Q: What does HSE06 give for a (110) slab of MgScAu2 (space group Fm-3m) (11.7 Å thick layer)?
A: The calculated band gap is 0.00 eV.

Task: estimate the rVV10 result for the Cd_Tl defect in KTlI2 (space group R-3m) (1 of 7 replaced).
Answer: cell spin magnetic moment 0.997 μB and largest local spin magnetic moment μ_spin 0.299 μB

Task: estimate the PET-OMat-S (machine-learned potential) result for Bi substituting for Sn (site 2 of 4) in VSn4S3Se7 (space group P3m1) (1 in 12) (remark: doubtful: it includes the strain energy of another functional's geometry).
Answer: energy of substitution 0.91 eV

Task: estimate the PBEsol result for Fe2Pd2Ni5 (space group C2/m).
Answer: bulk modulus K 210 GPa